Computed values

Task: estimate the PBE+U result for Mn7HgO12 (R-3).
Answer: formation energy -1.80 eV per atom